1. BaF₂ (111), reaction Ba* + 2 F* + 2 SiI4(g) → Ba vacancy + BaI2(g) + 2 SiFI3(g) at a top Ba atom (originally bonded to 7 F), cell area 1.48 nm²: ωB97M-V//r²SCAN+rVV10 (remark: r2SCAN+rVV10 missed its lab check on which materials etch) energy of the overall reaction per atom removed 4.26 eV